r2SCAN gives CuAl2 in I4/mcm (C16 structure, in shear on (110) along [001], other stresses relaxed) a G (small strain) of 39 GPa.
PBEsol on HSE06 geometries gives Sn on Si's site next to interstitial Cu in α-quartz SiO2 in P3221 (charge +2, spin 1/2, about C1 symmetry, nucleus: Cu with 4 O at 1.87 to 2.22 Å, part of the defect and with the most spin) (remark: not checked against measurements) a copper-63 quadrupolar coupling constant of -51.7 MHz.
LAK on r²SCAN geometries gives an In atom (bonded to 5 O; 3.85 Å from the defect) at an O vacancy holding one H (charge -1; as H on metal; the missing O was bonded to 1 In and 3 Zn; nearest metals Zn at 1.9 Å, Zn at 2.0 Å, Zn at 2.1 Å, In at 2.6 Å and Zn at 3.1 Å) in amorphous indium-zinc oxide (1:5 In:Zn) (remark: such values missed their lab check, which had only other elements; a learned potential made the glass; metals trap two of the electrons, and in HSE06 such forms are almost never as stable as charge +1) a ¹¹⁵In C_Q of -41 MHz.
BEEF-vdW on rev-vdW-DF2 geometries gives an ordered monolayer of the alcohol C10H5F17O (R-OH → RO* + ½ H2, R = 1H,1H,2H,2H-perfluorodecyl) on bare Mo(110) (remark: this kind of calculation missed its lab check) a most favourable monolayer density in terms of energy per molecule (of 2.38, 2.86 and 3.58) of 2.86 molecules/nm².
PBEsol + Landauer transport gives Ni substituting for Ti at the (113) twin boundary in C54 TiSi2 (2.79 solute atoms per nm², with a the shortest axis and c the longest) (remark: the same calculation in r2SCAN missed its lab check on pure metals' clean boundaries; the solute changed the boundary's structure; may not be converged) an added area-specific resistance vs. the undoped boundary of 0.060 fΩ m², a specific resistance of 1.72 fΩ m², an average reflection probability R of 50.8 % and a G/A (Landauer) of 0.2952 ×10¹⁵ S/m².
HSE06 predicts that oxygen at the phosphorus position adjacent to oxygen at the phosphorus position in zinc-blende InP (charge +1, spin 1/2, about Cs symmetry, nucleus: P with 4 In at 2.56 Å, 6.53 Å from the atom with the most spin, mean of 2 alike) (remark: this charge is never the stable one) has a Voronoi atomic spin population ρ of 0.011 electrons, a s-projected spin magnetization within the atom's PAW sphere of 0.001 electrons and a PAW-sphere p spin population of the atom of 0.006 electrons.
HSE06 predicts that Y on Al's site next to Zn on Al's site in wurtzite AlN in P63mc (charge 0, spin 1/2, about Cs symmetry, nucleus: Y with 5 N at 2.14 to 2.82 Å, part of the defect, 2.17 Å from the atom with the most spin) (remark: the isotropic part lacks core polarization) has a smallest-magnitude principal component of A(⁸⁹Y) of -1.32 MHz, a ⁸⁹Y hyperfine A-tensor eigenvalue of second-largest magnitude of -2.12 MHz and a ⁸⁹Y hyperfine A-tensor eigenvalue of largest magnitude of -28.9 MHz.
binary-encounter-Bethe (BEB) theory on G0W0 levels//ωB97X-D3(BJ) gives gaseous Si2HCl5 (name: pentachlorodisilane) (remark: not checked against measurements) a total electron-impact ionization cross section Q_ion(12 eV) of 0.161 Å², a total electron-impact ionization cross section Q_ion(15 eV) of 2.57 Å², a total electron-impact ionization cross section Q_ion(20 eV) of 8.30 Å², a total electron-impact ionization cross section Q_ion(30 eV) of 16.0 Å², a total electron-impact ionization cross section Q_ion(50 eV) of 21.7 Å² and a total electron-impact ionization cross section Q_ion(70 eV) of 22.6 Å².
LAK on r²SCAN geometries predicts that GaP (F-43m) with O on 6.25% of the P sites (1.5×10²¹ cm⁻³) (periodic array of neutral dopants, at the undoped r2SCAN lattice, no spin-orbit coupling) (remark: not checked against measurements) has a doping-induced energy shift of the bottom level of the split CB edge manifold of -0.894 eV, a fraction of conduction-band-edge spectral weight in the lowest of the split levels of 9 %, a dopant-induced shift of the second-lowest CBM sublevel of 0.102 eV and a spectral weight of the first excited sublevel of the split conduction band minimum (CBM) of 86 %.
ωB97M-V/SMD//B3LYP-D4 gives the aqueous-phase F⁻ attack that cleaves the Si–N bond of the SiN_x model cluster Si(OH)3-NHSiH3 (6 further explicit waters, etchant at 1 mol/L, associative path) (remark: this method missed its lab check) a ΔEel(separated reactants → reactant complex) of -63.9 kJ/mol, a TS1 electronic energy relative to the free reactants (Si-F bond forms) of -41.9 kJ/mol, a relative electronic energy of the first intermediate (adduct, separated reactants = 0) of -52.0 kJ/mol, a relative electronic energy of TS2 (H transfer, separated reactants as zero) of -16.5 kJ/mol, an electronic energy ΔE of intermediate 2 (adduct) referenced to the free reactants of -32.0 kJ/mol and an electronic energy of the third transition state (hydrogen transfer) with respect to the separated reactants of -28.8 kJ/mol.
r2SCAN predicts that N at the coincidence interface of Cu(001) with TiN(001) (substituting for Cu 1.6 Å from the interface plane, one solute atom per 0.83 nm², matched at 13:9 surface cells, rotated by 33.7°, TiN strained by 1.5% and 1.5%) (remark: not checked against measurements; an idealized interface, with no sites tried inside the TiN) has a segregation energy with respect to the interstitial solute in bulk Cu (negative if bound) of -1.25 eV.
RPBE on r²SCAN geometries gives bismuth at the molybdenum position in CMo in P-6m2 (rich limits set by the pure elements or spontaneous vacancies, ignoring other compounds) (remark: not checked against measurements) a defect formation energy of dissolved Bi, Mo-rich chemical potentials, bulk Bi reference of 7.56 eV and a defect formation energy of dissolved Bi, C-rich chemical potentials, bulk Bi reference of 7.19 eV.
r²SCAN+rVV10 gives Ge(100)-(2×1):H (one H on each dimer atom) with 3.1 H per nm² replaced by F (1.28 nm² cell) a pre-modification mean Bader charge of surface Ge that becomes bonded to 1 added F of 0.31 e, a mean QTAIM (Bader) atomic charge of surface Ge in the modified surface, 1 added F attached of 0.68 e, an average initial length of the Ge–Ge back bonds left unbroken by the modification, for surface Ge atoms that bond to 1 added F of 2.463 angstrom and a mean bond distance from surface Ge carrying 1 added F to its back-bonded Ge neighbors, intact bonds, after modification of 2.467 angstrom.
r²SCAN+rVV10 gives antipolar Pbca-Hf0.5Zr0.5O2 with 6.25% of the host cations replaced by erbium and 1.56% of the oxygen sites left vacant to compensate (clamped to the polar phase's (111) plane at -2% biaxial strain, in its own lowest orientation, one quasi-random Hf15Zr15Er2O63 cell) a unit-cell volume per cation site of 32.88 Å³ and an average in-plane stress (positive = tensile, negative = compressive) of -8.0 GPa.
HSE06 on r²SCAN geometries predicts that a Zn atom (bonded to 3 O at 1.86 to 1.99 Å) in amorphous gallium-zinc oxide (1:1 Ga:Zn) (defect-free, quenched sample 5) (remark: such values missed their lab check; a learned potential made the glass) has an electric quadrupole interaction constant C_Q(⁶⁷Zn) of 41.4 MHz.
HSE06 predicts that nitrogen at the oxygen position adjacent to an oxygen vacancy in cubic O3Y2 (charge +2, spin 1/2, about C1 symmetry, nucleus: O with 4 Y at 2.16 to 2.35 Å, 3.13 Å from the atom with the most spin) has an a_iso(¹⁷O) of -1.46 MHz, an electron–nuclear dipolar coupling constant T for ¹⁷O (A∥ = A_iso + 2T) of -1.73 MHz, an electric quadrupole interaction constant eQV_zz/h of O-17 of -1.03 MHz, an EFG asymmetry (Vxx − Vyy)/Vzz of 0.57, a Voronoi atomic spin population ρ of 0.012 electrons and a PAW-sphere p spin population of the atom of 0.007 electrons.